According to r2SCAN+rVV10, a C atom (in C2H6HfO2; bonded to 3 H and O; C-O 1.40 Å) of the adsorbed product of the step O-H* + O-Hf(OMe)3* → (O)2Hf(OMe)2* + MeOH (earlier: Hf(OMe)4 monomer binds at O-H and loses OMe as MeOH) on hydroxyl-covered monoclinic HfO2(-111) with OH densities of 2.3 nm⁻² (terminal) and 2.3 nm⁻² (bridging) (areal coverage of 0.76 per square nanometer) (remark: the product may have lower forms) has a C-H bond distance of 1.09 Å and a Δz above the uppermost heavy atom of the adsorbate-free surface of 3.6 Å.
At the r2SCAN+rVV10 level, a C atom (bonded to 2 H, C and Ga, and to Ti of the surface; one of 2 alike) of intact adsorbed GaEt3 on bare TiN(100) (coverage 0.86 per nm²) shows a C-H bond distance of 1.10 Å, a C–C bond length of 1.53 Å, a C-Ga bond distance of 2.03 Å, an adsorbate–surface C–Ti bond length of 2.72 Å and a Δz above the uppermost heavy atom of the adsorbate-free surface of 2.6 Å.
According to r2SCAN+rVV10, a C atom (in C11H24HfN3, which has no bond to the surface; bonded to H, 2 C and Hf; one of 5 alike) of reacted HfCp(NMe2)3 (turned into C11H24HfN3 (with H from the slab, with no bond to the surface)) on H/Ru(0001) (1 ML, fcc hollow) (areal coverage of 0.99 per square nanometer) (remark: other products may be lower) has a C-H bond distance of 1.08 Å, a C–C bond length of 1.42 Å, a C-Hf bond distance of 2.48 Å and a Δz above the uppermost heavy atom of the adsorbate-free surface of 5.3 Å.
At the r2SCAN+rVV10 level, a C atom (bonded to 2 H and 2 C) of intact adsorbed Si(nPr)Cl3 on amorphous Al2O3 with 7.2 OH per nm² (coverage 0.90 per nm²) (remark: one small patch, and a learned potential made the glass; the surface is metastable, as it has a lower form; at best metastable, as a reacted form is lower; a bond of the surface opens) shows a C-H bond distance of 1.10 Å, a shortest C–C bond length of 1.52 Å, a maximum bond distance r_max(C–C) of 1.53 Å and a Δz above the uppermost heavy atom of the adsorbate-free surface of 1.7 Å.
According to r2SCAN+rVV10, a C atom (in CH; bonded to H, and to O and Ir of the surface) of reacted CH2 (split into CH (on Ir and O) and H (on Ir)) on Ir(111) surface with a 1/4 ML (2×2) oxygen overlayer in fcc hollow sites (areal coverage of 0.98 per square nanometer) (remark: other products may be lower) has a C-H bond distance of 1.10 Å, an adsorbate–surface C–O bond length of 1.25 Å, an adsorbate–surface C–Ir bond length of 1.96 Å and a Δz above the uppermost heavy atom of the adsorbate-free surface of 0.7 Å.
According to r2SCAN+rVV10, a C atom (in C6H10; bonded to 2 H and 2 C; one of 2 alike) of reacted 3-hexyne (inserted into a surface Si-Si bond) on Si(100)-(2×1):H with H–Si–Si–H dimers (areal coverage of 0.85 per square nanometer) (remark: other products may be lower) has a C-H bond distance of 1.09 Å, a shortest C–C bond length of 1.52 Å, a maximum bond distance r_max(C–C) of 1.53 Å and a Δz above the uppermost heavy atom of the adsorbate-free surface of 2.9 Å.
At the r2SCAN+rVV10 level, a C atom (in a molecule with no bond to the surface; bonded to 2 H and 2 C; one of 4 alike) of intact adsorbed HexSH on (101) face of alpha-cristobalite SiO2 carrying 4.9 hydroxyls per square nanometre as single silanols (areal coverage of 0.61 per square nanometer) shows a C-H bond distance of 1.10 Å, a C–C bond length of 1.52 Å and a Δz above the uppermost heavy atom of the adsorbate-free surface of 2.4 Å.
At the r2SCAN+rVV10 level, a C atom (bonded to 3 H and C; the lower in binding energy of 2 such; one of 2 alike) of gaseous bis(1-dimethylamino-2-methyl-2-propoxo)germanium (Ge(dmamp)2) (single molecule in vacuum) shows a C-H bond distance of 1.09 Å and a C–C bond length of 1.53 Å.